monoclinic Ga3PNSb [Cm, no. 8]
functional: DFT-r2SCAN
remark: doubtful: the cell and its end members may not have kept one structure
E_mix (ref. Ga3P2Sb and Ga3N2Sb, both Cm): 162.3 meV/atom

monoclinic Ga6PN3Sb2 [Cm, no. 8]
functional: DFT-r2SCAN
remark: doubtful: the cell and its end members may not have kept one structure
E_mix (ref. Ga3P2Sb and Ga3N2Sb, both Cm): 147.7 meV/atom